DFT results

r²SCAN ΔSCF gives an In atom (with a share of the trapped electrons; neighbours O at 2.19, 2.20, 2.27, 2.40 and 2.57 Å; nearest metal In at 2.99 Å; 1.76 Å from the defect) at an O vacancy (charge 0; the missing O was bonded to 4 In; nearest metals In at 1.8 Å, In at 2.0 Å, In at 2.8 Å, In at 2.8 Å and In at 3.7 Å) in amorphous In-Zn oxide (In:Zn = 5:1) (remark: not checked against measurements; a learned potential made the glass; the structure isn't a minimum in HSE06; it may ionize in a larger cell; includes a lasting rearrangement of the glass) a core-level In 3d binding-energy shift (relative to its element's mean in the defect-free film) of -0.28 eV.

r²SCAN ΔSCF predicts that an In atom (with a share of the trapped electrons; neighbours O at 2.13, 2.24 and 2.24 Å; nearest metal In at 2.82 Å; 2.6 Å from the defect) at interstitial H (charge -1; as a hydroxyl; nearest metals Ga at 2.4 Å, Ga at 2.5 Å, In at 2.6 Å, Ga at 2.7 Å and In at 2.9 Å) in amorphous oxide with a metal composition of In:Ga:Zn = 1:4:1 (remark: not checked against measurements; a learned potential made the glass; metals trap two of the electrons, and in HSE06 such forms are almost never as stable as charge +1; includes a lasting rearrangement of the glass; without the cell's charged background, about 0.2 eV higher per unit of positive charge) has a core-level In 3d binding-energy shift (relative to its element's mean in the defect-free film) of -0.10 eV.

r²SCAN ΔSCF predicts that an In atom (neighbours O at 2.11, 2.15, 2.17, 2.23, 2.36 and 2.47 Å; nearest metal Ga at 3.12 Å) in amorphous oxide with a metal composition of In:Ga:Zn = 2:1:1 (pristine structure from quench run 3) (remark: not checked against measurements; a learned potential made the glass) has a core-level In 3d binding-energy shift (relative to its element's mean in the defect-free film) of 0.24 eV.

HSE06 ΔSCF on r²SCAN geometries predicts that an In atom (neighbours O at 2.06, 2.14 and 2.17 Å; H at 1.78 and 2.20 Å; nearest metal In at 3.35 Å; 1.78 Å from the defect) at an O vacancy holding two H (charge 0; as two H on metals; the missing O was bonded to 4 In; nearest metals In at 2.0 Å, In at 2.1 Å, In at 2.9 Å, In at 3.2 Å and In at 3.6 Å) in amorphous In2O3 (remark: not checked against measurements; a learned potential made the glass; the structure isn't a minimum in HSE06) has a core-level In 3d binding-energy shift (relative to its element's mean in the defect-free film) of 0.33 eV.

HSE06 ΔSCF on r²SCAN geometries predicts that an In atom (with a share of the trapped electrons; neighbours O at 2.17, 2.21 and 2.27 Å; nearest metal In at 2.89 Å; 3.73 Å from the defect) at interstitial H (charge -1; as a hydroxyl; nearest metals Zn at 2.4 Å, Zn at 2.4 Å, Ga at 2.5 Å, Zn at 2.6 Å and Ga at 2.8 Å) in amorphous oxide with a metal composition of In:Ga:Zn = 4:2:3 (remark: not checked against measurements; a learned potential made the glass; it may ionize in a larger cell; metals trap two of the electrons, and in HSE06 such forms are almost never as stable as charge +1; without the cell's charged background, about 0.2 eV higher per unit of positive charge) has a core-level In 3d binding-energy shift (relative to its element's mean in the defect-free film) of -0.37 eV.

LAK ΔSCF on r²SCAN geometries predicts that an In atom (with a share of the trapped electrons; neighbours O at 2.06, 2.09 and 2.25 Å; nearest metal In at 2.76 Å; 2.13 Å from the defect) at an O vacancy holding one H (charge -1; as H on metal; the missing O was bonded to 2 In and 2 Zn; nearest metals In at 1.5 Å, In at 2.1 Å, Zn at 2.5 Å, Zn at 2.6 Å and Ga at 3.9 Å) in amorphous InGaZnO4 of low density (5.24 g/cm³) (remark: not checked against measurements; a learned potential made the glass; metals trap two of the electrons, and in HSE06 such forms are almost never as stable as charge +1; without the cell's charged background, about 0.2 eV higher per unit of positive charge) has a core-level In 3d binding-energy shift (relative to its element's mean in the defect-free film) of 0.19 eV.

LAK ΔSCF on r²SCAN geometries gives an In atom (neighbours O at 2.13, 2.18, 2.24, 2.27 and 2.27 Å; H at 1.84 Å; nearest metal Zn at 2.85 Å; 1.84 Å from the defect) at interstitial H (charge -1; as H on metal; nearest metals In at 1.8 Å, Zn at 2.2 Å, Zn at 2.5 Å, Zn at 3.2 Å and In at 3.3 Å) in amorphous In-Ga-Zn oxide (In:Ga:Zn = 5:1:6) (remark: not checked against measurements; a learned potential made the glass; usually not the lowest form at this charge; without the cell's charged background, about 0.2 eV higher per unit of positive charge) a core-level In 3d binding-energy shift (relative to its element's mean in the defect-free film) of -0.54 eV.

LAK ΔSCF on r²SCAN geometries gives an In atom (neighbours O at 2.06, 2.08, 2.17, 2.20 and 2.23 Å; nearest metal Zn at 2.90 Å) in amorphous In-Zn oxide (In:Zn = 1:2) (defect-free, quenched sample 2) (remark: not checked against measurements; a learned potential made the glass) a core-level In 3d binding-energy shift (relative to its element's mean in the defect-free film) of 0.21 eV.

LAK ΔSCF on r²SCAN geometries gives an In atom (neighbours O at 2.08, 2.11, 2.11, 2.15 and 2.20 Å; nearest metal In at 3.21 Å) in amorphous In-Ga-Zn oxide (In:Ga:Zn = 1:3:2) (defect-free, quenched sample 7) (remark: not checked against measurements; a learned potential made the glass) a core-level In 3d binding-energy shift (relative to its element's mean in the defect-free film) of -0.45 eV.

PBEsol ΔSCF on HSE06 geometries predicts that an In atom (bonded to 6 O at 2.13 to 2.30 Å; 1.2 Å into the amorphous InGa3Zn2O8 from the interface) in a stack of amorphous Al₂O₃ on an amorphous InGa₃Zn₂O₈ substrate (remark: atoms' shifts narrowly missed their lab check; one small model of the interface) has a core-level In 3d binding-energy shift (relative to the mean line inside the amorphous InGa3Zn2O8) of -0.13 eV, an initial-state part of the In 3d shift (relative to the mean line inside the amorphous InGa3Zn2O8) of -0.24 eV and a final-state (screening) part of the In 3d shift (relative to the mean line inside the amorphous InGa3Zn2O8) of 0.11 eV.

HSE06 ΔSCF on r²SCAN geometries predicts that an In atom (with a share of the trapped electrons; neighbours O at 2.12, 2.13, 2.16 and 2.26 Å; nearest metal Zn at 3.07 Å; 1.88 Å from the defect) at an O vacancy (charge 0; the missing O was bonded to 3 In; nearest metals In at 1.8 Å, In at 1.9 Å, In at 2.5 Å, In at 3.2 Å and Zn at 3.5 Å) in amorphous In-Ga-Zn oxide (In:Ga:Zn = 2:1:2) (remark: not checked against measurements; a learned potential made the glass) has a core-level In 3d binding-energy shift (relative to its element's mean in the defect-free film) of -0.05 eV.

PBEsol ΔSCF on HSE06 geometries gives an In atom (bonded to 4 O at 2.07 to 2.42 Å and 1 N at 2.10 Å; bonded to the added N; 2.3 Å into the amorphous In2O3 from the interface) at an O vacancy with added NH (charge 0; 1.0 Å into the amorphous In2O3 from the interface) in a stack of amorphous HfO₂ on an amorphous In₂O₃ substrate (remark: atoms' shifts narrowly missed their lab check; one small model of the interface) a core-level In 3d binding-energy shift (relative to the mean line inside the amorphous In2O3 without the defect) of -0.28 eV, an initial-state part of the In 3d shift (relative to the mean line inside the amorphous In2O3 without the defect) of -0.26 eV and a final-state (screening) part of the In 3d shift (relative to the mean line inside the amorphous In2O3 without the defect) of -0.02 eV.

HSE06 ΔSCF predicts that an In atom (bonded to 6 O at 2.08 to 2.42 Å; 3.3 Å from the defect's centre; 4.4 Å into the amorphous InGaZnO4 from the interface) at a Ga vacancy with added 2 H (charge -1; 2.0 Å into the amorphous InGaZnO4 from the interface) in a stack of amorphous Al₂O₃ on an amorphous InGaZnO₄ substrate (remark: atoms' shifts narrowly missed their lab check; one small model of the interface; includes a wider rearrangement of the stack; a lower structure may be missing) has a core-level In 3d binding-energy shift (relative to the mean line inside the amorphous InGaZnO4 without the defect) of -0.15 eV.

HSE06 ΔSCF on r²SCAN geometries predicts that an In atom (neighbours O at 2.10, 2.12, 2.12 and 2.18 Å; H at 1.75 Å; nearest metal In at 3.22 Å; 1.75 Å from the defect) at interstitial H (charge -1; as H on metal; nearest metals In at 1.8 Å, In at 1.9 Å, Zn at 2.9 Å, In at 3.0 Å and Zn at 3.4 Å) in non-crystalline In-Zn oxide of metal composition In:Zn = 2:1 (remark: not checked against measurements; a learned potential made the glass; usually not the lowest form at this charge; without the cell's charged background, about 0.2 eV higher per unit of positive charge) has a core-level In 3d binding-energy shift (relative to its element's mean in the defect-free film) of -0.18 eV.

r²SCAN ΔSCF gives an In atom (with a share of the trapped electrons; neighbours O at 2.14, 2.20, 2.20, 2.23 and 2.31 Å; nearest metal Zn at 3.02 Å; 4.45 Å from the defect) at interstitial H (charge -1; as a hydroxyl; nearest metals Zn at 2.3 Å, Zn at 2.4 Å, In at 2.7 Å, Zn at 2.7 Å and Zn at 2.8 Å) in non-crystalline In-Zn oxide of metal composition In:Zn = 1:3 (remark: not checked against measurements; a learned potential made the glass; it may ionize in a larger cell; metals trap two of the electrons, and in HSE06 such forms are almost never as stable as charge +1; without the cell's charged background, about 0.2 eV higher per unit of positive charge) a core-level In 3d binding-energy shift (relative to its element's mean in the defect-free film) of -0.18 eV.

r²SCAN ΔSCF predicts that an In atom (neighbours O at 2.09, 2.15, 2.17, 2.20 and 2.30 Å; nearest metal In at 3.20 Å) in amorphous oxide with a metal composition of In:Ga:Zn = 3:1:1 (pristine structure from quench run 3) (remark: not checked against measurements; a learned potential made the glass) has a core-level In 3d binding-energy shift (relative to its element's mean in the defect-free film) of 0.43 eV.

HSE06 ΔSCF on r²SCAN geometries predicts that an In atom (neighbours O at 2.14, 2.16, 2.17, 2.23, 2.28 and 2.31 Å; nearest metal Zn at 2.79 Å; 3.24 Å from the defect) at interstitial H (charge +1; as a hydroxyl; nearest metals Zn at 2.3 Å, Ga at 2.4 Å, Ga at 2.7 Å, Zn at 2.9 Å and Zn at 3.1 Å) in amorphous oxide with a metal composition of In:Ga:Zn = 1:1:2 (remark: not checked against measurements; a learned potential made the glass; includes a lasting rearrangement of the glass; without the cell's charged background, about 0.2 eV higher per unit of positive charge) has a core-level In 3d binding-energy shift (relative to its element's mean in the defect-free film) of 0.00 eV.

HSE06 ΔSCF on r²SCAN geometries gives an In atom (with a share of the trapped electrons; neighbours O at 2.13, 2.16, 2.18 and 2.23 Å; nearest metal Zn at 3.03 Å; 1.96 Å from the defect) at an O vacancy (charge 0; the missing O was bonded to 3 In and 1 Zn; nearest metals Zn at 1.9 Å, In at 2.0 Å, In at 2.1 Å, In at 2.3 Å and In at 3.7 Å) in amorphous oxide with a metal composition of In:Ga:Zn = 4:1:1 (remark: not checked against measurements; a learned potential made the glass; it may ionize in a larger cell) a core-level In 3d binding-energy shift (relative to its element's mean in the defect-free film) of -0.62 eV.

PBEsol ΔSCF on r²SCAN geometries gives an In–C defect pair (In(Si)–Cᵢ) in Si-I (charge -1, atom: In with 5 Si at 2.54 to 3.06 Å, part of the defect) (remark: such values missed their lab check, which had only other elements; one k-point can split like atoms by about 0.3 eV) a core-level In 3d binding-energy shift (relative to In on Si's site at charge -1) of 0.41 eV.

LAK ΔSCF on r²SCAN geometries predicts that an In atom (neighbours O at 2.00, 2.11, 2.20 and 2.23 Å; H at 1.84 Å; nearest metal Zn at 3.17 Å; 1.84 Å from the defect) at an O vacancy holding two H (charge +2; as one H on metal and a hydroxyl; the missing O was bonded to 4 In; nearest metals In at 1.9 Å, In at 2.2 Å, In at 2.3 Å, In at 2.3 Å and Zn at 3.5 Å) in non-crystalline In-Zn oxide of metal composition In:Zn = 1:1 (remark: not checked against measurements; a learned potential made the glass; without the cell's charged background, about 0.2 eV higher per unit of positive charge) has a core-level In 3d binding-energy shift (relative to its element's mean in the defect-free film) of 0.32 eV.

HSE06 ΔSCF on r²SCAN geometries gives an In atom (with a share of the trapped electrons; neighbours O at 2.07, 2.11, 2.20, 2.23 and 2.32 Å; nearest metal In at 2.76 Å; 2.04 Å from the defect) at an O vacancy (charge 0; the missing O was bonded to 3 In; nearest metals In at 1.8 Å, In at 2.0 Å, In at 2.6 Å, Ga at 3.4 Å and Ga at 4.0 Å) in amorphous oxide with a metal composition of In:Ga:Zn = 1:2:1 (remark: not checked against measurements; a learned potential made the glass; includes a lasting rearrangement of the glass) a core-level In 3d binding-energy shift (relative to its element's mean in the defect-free film) of -1.02 eV.

LAK ΔSCF on r²SCAN geometries gives an In atom (with a share of the trapped electrons; neighbours O at 2.06, 2.11 and 2.17 Å; nearest metal In at 2.70 Å; 5.11 Å from the defect) at interstitial H (charge -1; as a hydroxyl; nearest metals In at 2.6 Å, In at 2.7 Å, Ga at 2.8 Å, In at 2.8 Å and In at 3.0 Å) in non-crystalline In-Ga oxide of metal composition In:Ga = 1:1 (remark: not checked against measurements; a learned potential made the glass; the structure isn't a minimum in HSE06; metals trap two of the electrons, and in HSE06 such forms are almost never as stable as charge +1; includes a lasting rearrangement of the glass; without the cell's charged background, about 0.2 eV higher per unit of positive charge) a core-level In 3d binding-energy shift (relative to its element's mean in the defect-free film) of -1.04 eV.

LAK ΔSCF on r²SCAN geometries gives a metal with a share of the trapped electrons at an O vacancy (charge 0) in non-crystalline In-Ga oxide of metal composition In:Ga = 3:1 (remark: not checked against measurements; a learned potential made the glass; some sites may ionize in a larger cell; some sites aren't minima in HSE06; some sites include a lasting rearrangement of the glass) a core-level In 3d binding-energy shift (relative to its element's mean in the defect-free film, mean over the 5 sites where it's bonded to 5 O) of -0.31 eV.

r²SCAN ΔSCF gives an In atom (neighbours O at 2.06, 2.11, 2.15, 2.22 and 2.25 Å; nearest metal Zn at 3.21 Å) in amorphous oxide with a metal composition of In:Ga:Zn = 3:1:2 (pristine structure from quench run 5) (remark: not checked against measurements; a learned potential made the glass) a core-level In 3d binding-energy shift (relative to its element's mean in the defect-free film) of 0.18 eV.